Simulation summary

- AlTc [P4/mmm, tetragonal]: r²SCAN formation energy -0.29 eV per atom
- Al₂ScTe₄ [R3̄m, rhombohedral], element: Te: r²SCAN mean screening shift of Te 3d5/2 0.64 eV
- CdSb₂S₃I₂ [C2/m, monoclinic]: r2SCAN+rVV10 holes' distance to the next band at their edge 0.27 eV, electrons' least distance to the next band, among the states near their edge 0.36 eV, holes' least distance to the next band, among the states near their edge 0.04 eV, mean hole mass within the layers 0.54 mₑ
- tetragonal SnZnNa₂S₄: DD-r2SCANH with spin-orbit coupling calculated band gap 3.97 eV; vs experimental value: band gap 3.1 eV (tetragonal)